Computed values

| Compound | Symmetry | System | Theory | Remark | Result |
|---|---|---|---|---|---|
| OH-terminated α-Al₂O₃(0001) with 15.3 bridging OH nm⁻² | - | band of the bend of OH bonded to two Al (the lower in wavenumber of 2 such; one mode per cell) at the reacting site before the step O-H* + SiH3(NSi2H6) → O-SiH3* + disilazane, slab model with a cell area of 1.4 nm² | DFT (PBEsol) | such values missed their lab check in r2SCAN+rVV10; less sure, as it couples to atoms that were held | harmonic wavenumber 751 cm-1 |
| fourth intermediate in the aqueous cleavage of the Si-N bond of Si(NH2)2F-NHSiH3 (a cluster model of silicon nitride) by HF | - | 4 further explicit waters, etchant at 1 mol/L, associative path; at this point: adduct | ωB97M-V/SMD//B3LYP-D4 | - | Si-N Wiberg bond order (bond to the leaving group) 0.47; intrinsic atomic orbital charge on the central Si 1.85 e; intrinsic atomic orbital charge on the leaving N -0.93 e; Si-O Wiberg bond order (new bond) 0.61 |
| InGaZnO₄ (amorphous) | - | Zn atom (with a share of the trapped electrons; neighbours O at 2.02, 2.04 and 2.13 Å; nearest metal In at 2.61 Å; 1.7 Å from the defect) at an O vacancy holding one H (charge -1; as H on metal; the missing O was bonded to 3 In and 1 Zn; nearest metals Zn at 1.7 Å, In at 2.0 Å, In at 2.3 Å, In at 2.3 Å and Zn at 3.0 Å) | LAK ΔSCF on r2SCAN geometries | not checked against measurements; a learned potential made the glass; it may ionize in a larger cell; metals trap two of the electrons, and in HSE06 such forms are almost never as stable as charge +1; without the cell's charged background, about 0.2 eV higher per unit of positive charge | core-level Zn 2p binding-energy shift (relative to its element's mean in the defect-free film) -0.20 eV |
| gaseous Nb(NtBu)H | - | name: (tert-butylimido)hydridoniobium | ωB97X-D3(BJ) | - | zero-point energy 3.593 eV |
| vacancy-compensated Y-doped Pca2₁ Hf₀.₅Zr₀.₅O₂, Y on 6.25% of cation sites and vacancies on 1.56% of O sites | - | ε_xx = ε_yy = -3% referred to the polar phase's (001) plane, this phase's own lowest-energy orientation, one SQS realization, Hf₁₅Zr₁₅Y₂O₆₃ | r2SCAN+rVV10 | not checked against measurements | energy relative to the polar Pca21 film -62.5 meV per formula unit |
| MeOH adsorbed on α-quartz SiO2(0001) with 9.7 geminal silanols per nm² | - | non-dissociative adsorption, θ = 0.70 nm⁻² | RPBE-D3//r2SCAN+rVV10 | the same calculation in r2SCAN+rVV10 missed its lab check | adsorption energy (negative if bound) -0.50 eV |
| antipolar orthorhombic (Pbca) HfO2 with Nd on 18.8% of the cation sites and compensating vacancies on 4.69% of the O sites | - | stress-free, one quasi-random Hf26Nd6O61 cell | r2SCAN+rVV10 | not checked against measurements; the polar phase is strongly distorted; the antipolar phase is strongly distorted | energy relative to the polar Pca21 phase 0.1 meV per formula unit |
| clean vicinal Si(001)-2×1 with rebonded SB steps | - | reaction AsH2C(CH3)3(g) → AsHC(CH3)3* + H* (dissociative adsorption) at the two atoms of the upper terrace's last dimer (bare Si and bare Si), 4.73 nm² simulation cell | r2SCAN+rVV10 | a bare dimer is flat rather than buckled in some state; the steps were kept buckled, though a level form with spins is lower in some methods | zero-point correction to the transition-state energy (relative to the separated reactants) -0.05 eV |
| substitutional N on the O site near the a-SiO₂/a-InGaZnO₄ interface, model 2 | - | at a depth of 1.5 Å in amorphous InGaZnO₄ from interface 1 | HISS | one site in one model; one charge is only metastable; the glass itself may hold the carrier; the same calculation in HSE06 missed its lab check | transition level above valence band of amorphous InGaZnO4 (0/-1) 3.58 eV |
| gaseous HfF4(py) | - | name: tetrafluoro(pyridine)hafnium | ωB97M-V without VV10//ωB97X-D3(BJ) | - | dipole moment 7.82 D |
| substitutional C_O in the Ti₃AlC(001)-electrode/a-HfO₂/Ti₃AlC(001)-electrode stack | - | electrode plane in contact with the oxide, interface 1, first shell of 1 Al + 2 Hf, defect coverage 7.2×10¹³ cm⁻² | HSE06 hybrid DFT | one site in one model; the defect moves or rebonds away from this site; includes a wider rearrangement of the stack; another form of the defect shifts it differently; run without spin; only its sign was checked against measurements | shift of the electron barrier (positive if the effective work function rises) 0.14 eV |
| Al(CH₂CHCH₂)(N(CH₃)₂)(ads) → Al(CH₂CHCH₂)(ads) + N(CH₃)₂(ads) on RhAl(110) (Al/Rh-terminated) | - | - | rev-vdW-DF2 | this method missed its lab check | activation barrier from the adsorbed reactant 0.91 eV |
| amorphous Ga-Zn-O with Ga:Zn = 1:1 | - | O atom (bonded to 1 Ga and 3 Zn; 2.96 Å from the defect) at interstitial H (charge -1; as a hydroxyl; nearest metals Ga at 2.2 Å, Ga at 2.4 Å, Zn at 2.4 Å, Zn at 2.6 Å and Zn at 2.7 Å) | r2SCAN meta-GGA | not checked against measurements; a learned potential made the glass; metals trap two of the electrons, and in HSE06 such forms are almost never as stable as charge +1; includes a lasting rearrangement of the glass; without the cell's charged background, about 0.2 eV higher per unit of positive charge; with the core hole its sign may differ | initial-state O 1s binding-energy shift (relative to its element's mean in the defect-free film) 0.04 eV; initial-state O 1s binding-energy shift (relative to the same atom without the defect) -0.48 eV |
| aqueous conversion of [TaO(NH3)(OH)3(H2O)] (distorted octahedral, singlet) to [Ta(NH3)(OH)5] (octahedral, singlet) | - | water gained or lost referenced to the liquid | PBE0-D3(BJ)/SMD//B3LYP-D4 with no outer waters | not checked against measurements | standard Gibbs energy change at 25 °C -6.6 kJ/mol |
| monoclinic hafnium oxide | #14 | Zr incorporated on the Hf sublattice, uncharged defects at 1E20/cm3, mean over crystal directions | r2SCAN + T-matrix and Boltzmann transport | this method missed its lab check; the host's anharmonic force constants fit less well than usual | lattice thermal conductivity at 300 K (with only the defect's mass change) 12.6 W/(m K); lattice thermal conductivity at 300 K (with only the defect's force-constant change) 13.0 W/(m K) |
| outward diffusion of H at the Rh(111) surface | - | 1.8 H atoms/nm², from its most stable site up to 2.15 Å deep to that on the surface | BEEF-vdW on rescaled rev-vdW-DF2 geometries | - | overall barrier (without zero-point energy) 0.03 eV |
| gaseous W(C2H4)(CO)5⁻ | - | doublet, anion of: pentacarbonyl(ethylene)tungsten | ωB97X-D3(BJ) | the ion is at best metastable | lowest Hirshfeld spin population on one carbonyl ligand -0.01; highest Hirshfeld spin population on one carbonyl ligand 0.41 |
| D022 Al3Ta | I4/mmm | - | PBEsol + Boltzmann transport with electron-phonon scattering | the same calculation in r2SCAN missed its lab check | phonon-limited resistivity at 295 K (along a) 23.5 μΩ cm; phonon-limited resistivity at 295 K (along c) 23.1 μΩ cm; phonon-limited resistivity at 295 K (from the conductivity's mean over directions) 23.4 μΩ cm; electron mean free path at 295 K, as ρλ over the phonon-limited resistivity 23.5 nm |
| hydroxylated m-ZrO₂(1̄11) surface (4.5 bridging OH/nm²) | - | reaction SiMe3(NMe2) → SiMe3* + NMe2* (SiMe3(NMe2) = (dimethylamino)trimethylsilane), 1.33 nm² periodic slab model | ωB97M-V//r2SCAN+rVV10 | r2SCAN+rVV10 missed its lab check on barriers; the saddle may be that of another motion | transition-state energy (relative to the separated reactants) 0.08 eV |
| B2(a) → 2 B(a) on IrSi(011) (Si termination, b < a < c) | - | - | RPBE//rev-vdW-DF2 | - | activation barrier from the adsorbed reactant 1.38 eV |
| the reaction BN(C(CH3)(NCH3))(CH3)* → Me-amd* + B* on Ru(10-11) | - | Me-amd: N,N'-dimethylacetamidinate | harmonic transition-state theory on RPBE//rev-vdW-DF2 | - | log10 of the forward rate constant in s⁻¹ (200 °C) -2.1; log10 of the forward rate constant in s⁻¹ (300 °C) 0.5; log10 of the forward rate constant in s⁻¹ (400 °C) 2.2; log10 of the backward rate constant in s⁻¹ (300 °C, per site at unit coverages) 5.5 |
| TaSn₂ | #70 | r2SCAN-optimized geometry with lattice parameters a < b < c | HSE06 + Boltzmann transport with a constant relaxation time | the same calculation in r2SCAN missed its lab check on Hall coefficients for a constant mean free path | ordinary weak-field Hall coefficient at 295 K (negative if electron-like) (field along a) -5.56 ×10⁻¹⁰ m³/C; ordinary weak-field Hall coefficient at 295 K (negative if electron-like) (field along b) -4.18 ×10⁻¹⁰ m³/C; ordinary weak-field Hall coefficient at 295 K (negative if electron-like) (field along c) 2.69 ×10⁻¹⁰ m³/C; ordinary weak-field Hall coefficient at 295 K (negative if electron-like) (averaged over directions) -2.35 ×10⁻¹⁰ m³/C |
| bixbyite indium oxide | - | O monovacancy, net magnetization 0 μB (q = +2), 1 μB (q = +1) | HISS | the host also self-traps holes; from an extrapolated curve; such barriers missed their lab check, and real ones can be far lower | Marcus capture barrier (hole capture at charge +1) 2.06 eV |
| gaseous CrO2 | - | name: chromium dioxide | r2SCAN-D4//ωB97X-D3(BJ) | the double hybrid and the other functionals disagree | adiabatic ionization energy 9.50 eV |
| CH₃CCHC(CH₂)O(a) → CH₂CCHC(CH₂)O(a) + H(a) on the Mo(110) facet | - | - | harmonic transition-state theory on rev-vdW-DF2 | this method missed its lab check on barriers | log10 of the forward rate constant in s⁻¹ (200 °C) 8.8; log10 of the forward rate constant in s⁻¹ (300 °C) 9.5; log10 of the forward rate constant in s⁻¹ (400 °C) 10.1; log10 of the backward rate constant in s⁻¹ (300 °C, per site at unit coverages) 7.0 |
| bilayer-stepped 4H-SiC(0001̄) surface covered with adsorbed hydrogen | - | band of the bend of SiH bonded to three C (4 modes per cell) at the reacting site before the step H* + H* → H2(g) (at two neighbouring atoms of a step's edge (Si-H and Si-H); with very narrow terraces), slab model with a cell area of 2.6 nm² | r2SCAN+rVV10 | not checked against measurements; less sure, as it couples to atoms that were held | infrared intensity (per cell, field normal to the surface) 40 km/mol |
| Ir | Fm-3m | in shear on (001) along [100], other stresses relaxed | r2SCAN meta-GGA | past the first instability in r2SCAN | volume change (at 12.2% shear strain) 1.5 %; volume change (at 14% shear strain) 1.9 %; volume change (at 15.8% shear strain) 2.3 %; volume change (at 17.5% shear strain) 2.7 % |
| the gas-phase dissociation BCl3(AsH3) → BCl2(AsH3) + Cl | - | - | B2GP-PLYP-D3(BJ)//ωB97X-D3(BJ) | not checked against measurements | bond dissociation energy at 0 K 4.58 eV |
| rhombohedral BaTiO3 | R3m | Cl on O's site | r2SCAN meta-GGA | this charge state isn't settled | distance from the Cl atom to its nearest neighbour, Ti (charge 0) 2.33 Å; displacement of the Cl atom from the lattice site (charge 0) 0.03 Å |
| pair of neutral K and La atoms in vacuum | - | lowest state found, impact parameter b = 0, vs. E_cm | scalar-relativistic PBE0 | not checked against measurements | distance of closest approach (at 1000 eV) 0.604 Å; distance of closest approach (at 3000 eV) 0.416 Å |
| gas-phase reaction Fe(NO)⁻ → Fe⁻ + NO | - | - | ωB97M-V//ωB97X-D3(BJ) | not checked against measurements; spin-contaminated | dissociation energy at 0 K 2.12 eV |
| gas-phase ion-pair formation e⁻ + AlF3(OMe2) → AlF3⁻ + Me2O⁺ + e⁻ | - | - | r2SCAN-D4//ωB97X-D3(BJ) | not checked against measurements | thermochemical threshold energy at 0 K 9.94 eV |